DFT results

Task: estimate the r2SCAN+D4 result for the (01-15) facet of niobium monohydride (#166).
Answer: specific surface energy 2.12 J/m2

Task: estimate the r2SCAN+rVV10 result for the (110) facet of As6Cd7Si (#198) (remark: perhaps lowered by a distortion).
Answer: specific surface energy 0.58 J/m2

Task: estimate the DFT-r2SCAN result for the (01-15) surface of Sc3B4S (R-3m).
Answer: specific surface energy 1.82 J/m2

Q: What does DFT-r2SCAN give for the (10-11) facet of HfO6TaY (#149)?
A: The specific surface energy is 1.05 J/m2.